Computed values

TlGaF$_6$ (R-3), point defect $\mathrm{Hg_{Tl}}$, 1 in 4; DFT-LDA; total magnetization of the cell 1 μB; maximum local spin moment 0.288 μB
PbSi$_2$Ge$_3$ (C222$_1$); PET-OMat-S (machine-learned potential); Hill shear modulus 36.65 GPa; E$_{Hill}$ 90.25 GPa; maximum phonon frequency at Γ (simulation cell) 370.6 cm^-1; Hill-averaged Poisson ratio 0.231; aggregate compressional wave velocity V$_P$ 4.440 km/s; S-wave velocity of the polycrystalline material 2.625 km/s
CaCuAl (100) surface (I4/mmm), 8.6 Å film; optB86b-vdW; calculated bandgap energy 0.0 eV
PNF$_2$ (Cmc2$_1$), point defect $\mathrm{Ge_{P}}$, 1 in 8; r2SCAN+D3(BJ); unit-cell parameter a 8.450 Å; b-axis length 5.218 Å; unit-cell parameter c 4.966 Å; average bond length at the dopant site (4 nearest neighbors) 1.755 Å; relative variation of the volume per atom 1.991 %
TiBi$_2$ (I4/mcm); HSE06 hybrid DFT; calculated bandgap energy 0.0 eV
Pt$_3$S$_2$Te$_4$, 2D form; DFT (PBEsol); heat of formation -0.3 eV/atom
Ir$_4$CuGa$_3$ (100) surface (I4/mmm), 6.4 Å film; DFT (PBEsol); calculated bandgap energy 0.0 eV
TaWS$_2$Te$_2$ (P-6m2), point defect $\mathrm{Nb_{Ta}}$, 25% Nb; HSE06+D3(BJ) (remark: doubtful: the cells may differ in a second way, such as a distortion that only some of them made, so their differences needn't come from the stated change); DOS within ~0.4 eV of E$_F$ 0.417 states/eV per atom
TaNbC$_2$ (11-20) surface (R3m), 4.6 Å film; DFT (PBEsol); surface energy per unit area 3.7 J/m^2
IrTe$_5$ (010) surface (C2/m), 6.1 Å film; r2SCAN+SOC (remark: doubtful: it includes the strain energy of another functional's geometry); surface energy per unit area 0.5 J/m^2
HfPdSi (001) surface (Pnma), 15.1 Å film; r2SCAN meta-GGA; nearest-neighbor distance averaged over all atoms 2.556 Å; film thickness (nucleus to nucleus) 13.69 Å; minimum atomic pair distance r$_{min}$ 2.446 Å
FePd$_2$Cu, (100) surface slab, about 8 Å thick ({110} on the underlying tetragonal axes), with Zn for the outermost Cu; DFT (PBEsol); magnetic moment 0.9 μ_B/atom